r2SCAN+rVV10 gives a single Al adatom on Ir(111) under 3% of biaxial compression a distance to the closest Ir atom at the transition state for the easiest surface hop of 2.40 Å, a saddle-point height over the outermost atom of the clean surface, lowest-energy hopping path of 2.03 Å, an atoms-in-molecules (AIM) charge at the saddle point of the minimum-barrier hop of 1.32 e and an abs(ms) of the adatom from Hirshfeld partitioning, saddle point of the lowest-barrier hop of 0.39 μ_B.